Q: What does r2SCAN+rVV10 give for the reaction Al* + 3 F* + SiH4(g) → Al vacancy + AlHF2(g) + SiH3F(g) at a top Al atom (originally bonded to 5 F) on (11$\bar{2}$0)-oriented α-AlF$_{3}$ (1.39 nm² cell) (remark: this method missed its lab check on which materials etch)?
A: The overall reaction energy per atom removed is 4.75 eV.

Q: What does HSE06-D3(BJ)//r2SCAN+rVV10 give for the etch reaction NiCl2(s) + 2 H2(g) → NiH2(g) + 2 HCl(g) of NiCl$_{2}$ bulk [R-3m] (remark: only r2SCAN+rVV10 has a lab check's verdict; another spin state is close in energy)?
A: The overall reaction energy per atom removed is 5.43 eV.

Task: estimate the rev-vdW-DF2//r2SCAN+rVV10 result for the reaction Hf* + 4 F* + 2 C2H6(g) → Hf vacancy + HfF2(C2H5)2(g) + 2 HF(g) at a top Hf atom (originally bonded to 5 F and 1 O) on amorphous HfO$_{2}$ with 6.7 F/nm² (1.19 nm² cell) (remark: r2SCAN+rVV10 missed its lab check on which materials etch; one patch of a glass that a learned potential made; the surface is metastable, as it has a lower form).
Answer: overall reaction energy per atom removed 8.12 eV

Q: What does r2SCAN+rVV10 give for the reaction Hf* + 4 F* + 4 SiI4(g) → Hf vacancy + HfI4(g) + 4 SiFI3(g) at a top Hf atom (originally bonded to 6 F) on HfF4(100) (1.52 nm² cell) (remark: this method missed its lab check on which materials etch)?
A: The overall reaction energy per atom removed is 2.67 eV.

Task: estimate the RPBE//r2SCAN+rVV10 result for the etch reaction HfF4(s) + CO(g) → HfF4(CO)(g) of bulk HfF4 [C2/c] (remark: only r2SCAN+rVV10 has a lab check's verdict).
Answer: overall reaction energy per atom removed 0.37 eV

Task: estimate the ωB97M-V//r2SCAN+rVV10 result for the etch reaction ZrF4(s) + HI(g) → ZrF3I(g) + HF(g) of ZrF$_{4}$ bulk [C2/c] (remark: only r2SCAN+rVV10 has a lab check's verdict).
Answer: overall reaction energy per atom removed 2.97 eV

Task: estimate the ωB97M-V//r2SCAN+rVV10 result for the reaction Sn* + 4 F* + 2 Sn(acac)2(g) → Sn vacancy + SnF2(acac)2(g) + 2 SnF(acac)(g) at a top Sn atom (originally bonded to 6 F) on SnF4(001) (1.65 nm² cell) (remark: r2SCAN+rVV10 missed its lab check on which materials etch).
Answer: overall reaction energy per atom removed 2.93 eV

Q: What does rev-vdW-DF2//r2SCAN+rVV10 give for the reaction In* + 3 F* + CO(g) → In vacancy + InF3(CO)(g) at a top In atom (originally bonded to 3 O and 3 F) on fluorinated (111)-oriented slab of bixbyite In$_{2}$O$_{3}$ with 3.4 × 10¹⁴ fluorine atoms per cm² (1.78 nm² cell) (remark: not checked against measurements)?
A: The overall reaction energy per atom removed is 5.09 eV.

Task: estimate the r2SCAN+rVV10 result for the reaction Al* + 3 F* + 2 Hhfac(g) → Al vacancy + AlF(hfac)2(g) + 2 HF(g) at a top Al atom (originally bonded to 3 O and 3 F) on F-terminated α-Al$_{2}$O$_{3}$(0001) (15.3 F/nm²) (1.37 nm² cell) (remark: this method missed its lab check on which materials etch).
Answer: overall reaction energy per atom removed 3.79 eV

Task: estimate the r2SCAN+rVV10 result for the etch reaction YF3(s) + 2 C2H6(g) → YF(C2H5)2(g) + 2 HF(g) of YF$_{3}$ bulk [Pnma].
Answer: overall reaction energy per atom removed 10.23 eV

Task: estimate the HSE06-D3(BJ)//r2SCAN+rVV10 result for the reaction Co* + 2 Cl* + TMEDA(g) → Co vacancy + CoCl2(TMEDA)(g) (TMEDA = tetramethylethylenediamine) at a top Co atom (originally bonded to 5 Cl) on CoCl$_{2}$(10$\bar{1}$4) surface (1.49 nm² cell) (remark: not checked against measurements).
Answer: overall reaction energy per atom removed 0.73 eV

Task: estimate the ωB97M-V//r2SCAN+rVV10 result for the etch reaction ZrO2(s) + 4 Hhfac(g) → Zr(hfac)4(g) + 2 H2O(g) of ZrO$_{2}$ bulk [P21/c] (remark: only r2SCAN+rVV10 has a lab check's verdict).
Answer: overall reaction energy per atom removed -0.75 eV